When Zr5Ge3 (space group No. 193) is calculated with r2SCAN with the coupling to phonons, the Sommerfeld constant γ from r2SCAN is 9.37 mJ/(mol K²).